DFT results

Formula & System & Functional & Ga-N Wiberg bond order (bond to the leaving group) & Intrinsic atomic orbital charge on the central Ga [e] & Intrinsic atomic orbital charge on the leaving N [e] & HOMO energy [eV] & LUMO energy (may be a diffuse state) [eV] \\
\hline
GaF₂(H₂O)–NHGa(OH)₂(H₂O) in aqueous solution & dash indicates the target bond, before onset of attack & ωB97M-V/SMD//B3LYP-D4 & 0.55 & 1.48 & -0.96 & -11.014 & 0.286 \\